Computed values

- Cs2CrVBr6 (C2/m): r²SCAN+U+rVV10 net moment 0.00 μB/atom
- HfFeGa (Amm2): r2SCAN net moment 0.22 μB/atom
- Y6ZnIn (I4/mmm): r2SCAN net moment 0.00 μB/atom
- CrO(OH) (R3m): r²SCAN+U+rVV10 net moment 0.00 μB/atom
- FeIn(AsO4)2 (I-4m2): r²SCAN+U net moment 0.00 μB/atom
- Ba3In4 (Immm): r2SCAN net moment 0.00 μB/atom
- Y2TaMnSi2 (P-4m2): r2SCAN net moment 0.55 μB/atom
- RbGdSe4 (P4/nbm): r²SCAN+rVV10 net moment 0.00 μB/atom